Ho2RhSi3 in P63/mmc, no. 194 / r2SCAN / plasma frequency: 2.79 eV / v_F,rms: 4.83 ×10⁵ m/s / ρ_0 × λ: 33.0 ×10⁻¹⁶ Ω m² / ω_p,min: 2.77 eV / highest plasma frequency ω_p in any direction: 2.80 eV / figure of merit ρλ along the optimal transport axis: 30.0 ×10⁻¹⁶ Ω m²
La3Pt4Cu2 in C2/m, no. 12 / r2SCAN / plasma frequency: 3.09 eV / v_F,rms: 4.38 ×10⁵ m/s / ρ_0 × λ: 23.7 ×10⁻¹⁶ Ω m² / ω_p,min: 2.29 eV / highest plasma frequency ω_p in any direction: 3.50 eV / figure of merit ρλ along the optimal transport axis: 19.3 ×10⁻¹⁶ Ω m²
FePd2Se6 in C2/m / r2SCAN+rVV10 / plasma frequency: 1.67 eV / v_F,rms: 2.95 ×10⁵ m/s / ρ_0 × λ: 55.9 ×10⁻¹⁶ Ω m² / ω_p,min: 1.52 eV / highest plasma frequency ω_p in any direction: 1.88 eV / figure of merit ρλ along the optimal transport axis: 47.0 ×10⁻¹⁶ Ω m²
YBC in C2/m, no. 12 / r2SCAN / plasma frequency: 4.06 eV / v_F,rms: 6.54 ×10⁵ m/s / ρ_0 × λ: 20.3 ×10⁻¹⁶ Ω m² / ω_p,min: 3.33 eV / highest plasma frequency ω_p in any direction: 5.13 eV / figure of merit ρλ along the optimal transport axis: 14.0 ×10⁻¹⁶ Ω m²
HfNi12Ga3 in P4/mmm, no. 123 / r2SCAN / plasma frequency: 2.68 eV / v_F,rms: 2.38 ×10⁵ m/s / ρ_0 × λ: 20.5 ×10⁻¹⁶ Ω m² / ω_p,min: 2.09 eV / highest plasma frequency ω_p in any direction: 2.93 eV / figure of merit ρλ along the optimal transport axis: 16.9 ×10⁻¹⁶ Ω m²
AgZn2GaAl in P21/m / r2SCAN / plasma frequency: 6.27 eV / v_F,rms: 9.95 ×10⁵ m/s / ρ_0 × λ: 13.1 ×10⁻¹⁶ Ω m² / ω_p,min: 5.76 eV / highest plasma frequency ω_p in any direction: 6.72 eV / figure of merit ρλ along the optimal transport axis: 11.7 ×10⁻¹⁶ Ω m²
TmCr2Si2 in I4/mmm, no. 139 / r2SCAN / plasma frequency: 3.11 eV / v_F,rms: 3.68 ×10⁵ m/s / ρ_0 × λ: 20.6 ×10⁻¹⁶ Ω m² / ω_p,min: 2.65 eV / highest plasma frequency ω_p in any direction: 3.31 eV / figure of merit ρλ along the optimal transport axis: 18.7 ×10⁻¹⁶ Ω m²
LaAuSi in P63/mmc, no. 194 / r2SCAN / plasma frequency: 2.50 eV / v_F,rms: 4.13 ×10⁵ m/s / ρ_0 × λ: 36.2 ×10⁻¹⁶ Ω m² / ω_p,min: 1.51 eV / highest plasma frequency ω_p in any direction: 2.87 eV / figure of merit ρλ along the optimal transport axis: 28.9 ×10⁻¹⁶ Ω m²
YbCu4Ag in F-43m, no. 216 / r2SCAN / plasma frequency: 4.48 eV / v_F,rms: 4.08 ×10⁵ m/s / ρ_0 × λ: 11.9 ×10⁻¹⁶ Ω m²
Cu5S4 in I-42m, no. 121 / r2SCAN / plasma frequency: 3.95 eV / v_F,rms: 3.90 ×10⁵ m/s / ρ_0 × λ: 13.8 ×10⁻¹⁶ Ω m² / ω_p,min: 3.79 eV / highest plasma frequency ω_p in any direction: 4.03 eV / figure of merit ρλ along the optimal transport axis: 13.2 ×10⁻¹⁶ Ω m²
La6YMg in P4/mmm, no. 123 / r2SCAN / plasma frequency: 2.20 eV / v_F,rms: 2.40 ×10⁵ m/s / ρ_0 × λ: 27.2 ×10⁻¹⁶ Ω m² / ω_p,min: 2.19 eV / highest plasma frequency ω_p in any direction: 2.22 eV / figure of merit ρλ along the optimal transport axis: 26.6 ×10⁻¹⁶ Ω m²
Y2CoS in Cmcm / r2SCAN / plasma frequency: 2.42 eV / v_F,rms: 4.02 ×10⁵ m/s / ρ_0 × λ: 37.1 ×10⁻¹⁶ Ω m² / ω_p,min: 0.83 eV / highest plasma frequency ω_p in any direction: 3.26 eV / figure of merit ρλ along the optimal transport axis: 21.3 ×10⁻¹⁶ Ω m²